Simulation summary

Within a dielectric-dependent hybrid + spin-orbit coupling, the K0.5Na0.5Ta0.5Nb0.5O3/AgNb0.5Ta0.5O3 heterojunction on a (001) K0.5Na0.5Ta0.5Nb0.5O3 substrate is found to have a valence band offset of K0.5Na0.5Ta0.5Nb0.5O3 with respect to AgNb0.5Ta0.5O3 of -0.723 eV, a computed band gap of K0.5Na0.5Ta0.5Nb0.5O3 of 3.460 eV and a computed band gap of AgNb0.5Ta0.5O3 of 2.757 eV.

the AlSb/CdSe heterojunction on a (110) GaSb substrate was studied in HSE06 + spin-orbit coupling, where its valence band offset of AlSb with respect to CdSe equals 1.234 eV, its computed band gap of AlSb equals 1.433 eV and its computed band gap of CdSe equals 1.389 eV.

the Ge/Hg0.0625Zn0.75Mg0.1875Se heterojunction on a (110) Ge substrate was studied in HSE06 + spin-orbit coupling, where its valence band offset of Ge with respect to Hg0.0625Zn0.75Mg0.1875Se equals 1.517 eV, its computed band gap of Ge equals 0.716 eV and its computed band gap of Hg0.0625Zn0.75Mg0.1875Se equals 2.239 eV.

Within HSE06 + spin-orbit coupling, Al0.25Ga0.75As/Ge on GaAs(110) is found to have a valence band offset of Al0.25Ga0.75As with respect to Ge of -0.737 eV, a computed band gap of Al0.25Ga0.75As of 1.624 eV and a computed band gap of Ge of 0.711 eV.

Within HSE06 + spin-orbit coupling, the Ga0.25Al0.75N/In0.0625Al0.1875Ga0.75N heterojunction on a (0001) GaN substrate (remark: this method failed a lab check: barrier for holes) is found to have a valence band offset of Ga0.25Al0.75N with respect to In0.0625Al0.1875Ga0.75N of -0.352 eV.

Within a dielectric-dependent hybrid + spin-orbit coupling, the β-Ga1.75Al0.25O3/β-Al1.25In0.25Ga0.5O3 heterojunction on a (−201) β-Al1.25In0.25Ga0.5O3 substrate (remark: this method failed a lab check: barrier for holes) is found to have a valence band offset of β-Ga1.75Al0.25O3 with respect to β-Al1.25In0.25Ga0.5O3 of 0.080 eV.

Within HSE06 + spin-orbit coupling, the InP/Hg0.1875Zn0.4375Mg0.375S0.0625Se0.5Te0.4375 heterojunction on a (110) InP substrate is found to have a valence band offset of InP with respect to Hg0.1875Zn0.4375Mg0.375S0.0625Se0.5Te0.4375 of -0.034 eV, a computed band gap of InP of 1.384 eV and a computed band gap of Hg0.1875Zn0.4375Mg0.375S0.0625Se0.5Te0.4375 of 1.700 eV.

LaAl0.25Sc0.75O3/BaHf0.25Ti0.75O3 on LaAl0.25Sc0.75O3(001) was studied in a dielectric-dependent hybrid + spin-orbit coupling, where its valence band offset of LaAl0.25Sc0.75O3 with respect to BaHf0.25Ti0.75O3 equals -0.045 eV, its computed band gap of LaAl0.25Sc0.75O3 equals 6.285 eV and its computed band gap of BaHf0.25Ti0.75O3 equals 3.465 eV.

Within HSE06 + spin-orbit coupling, the InSb/MgTe heterojunction on a (110) InSb substrate is found to have a valence band offset of InSb with respect to MgTe of 1.502 eV, a computed band gap of InSb of 0.077 eV and a computed band gap of MgTe of 2.893 eV.

the LaInO3/LaScO3 heterojunction on a (001) LaScO3 substrate was studied in a dielectric-dependent hybrid + spin-orbit coupling, where its valence band offset of LaInO3 with respect to LaScO3 equals 0.193 eV, its computed band gap of LaInO3 equals 4.882 eV and its computed band gap of LaScO3 equals 6.168 eV.

Within a dielectric-dependent hybrid + spin-orbit coupling, La0.5Y0.5InO3/LaSc0.75Y0.25O3 on SrHfO3(001) is found to have a valence band offset of La0.5Y0.5InO3 with respect to LaSc0.75Y0.25O3 of 0.153 eV, a computed band gap of La0.5Y0.5InO3 of 4.737 eV and a computed band gap of LaSc0.75Y0.25O3 of 6.280 eV.

Within a dielectric-dependent hybrid + spin-orbit coupling, the LaLu0.75Al0.25O3/LaY0.5Al0.5O3 heterojunction on a (001) LaY0.5Al0.5O3 substrate is found to have a valence band offset of LaLu0.75Al0.25O3 with respect to LaY0.5Al0.5O3 of 0.516 eV, a computed band gap of LaLu0.75Al0.25O3 of 6.368 eV and a computed band gap of LaY0.5Al0.5O3 of 6.715 eV.